The band of the bend of OH bonded to Si and Zr (mixed with the Si-O stretch of OH bonded to Si; one mode per cell) at the reacting site before the step Zr-O-H* + Hf(NMe2)4 → Zr-O-Hf(NMe2)3* + HNMe2 (earlier: ZrCl4 binds at O-H and loses Cl as HCl, then H2O replaces the grafted group's Cl with OH, releasing HCl (three times)) on low-cristobalite SiO2(101) (single-silanol coverage: 4.9 nm⁻²) (in-plane cell area of 1.6 nm²) was studied in rev-vdW-DF2 (remark: such values missed their lab check in r2SCAN+rVV10), where its harmonic wavenumber equals 963 cm^-1.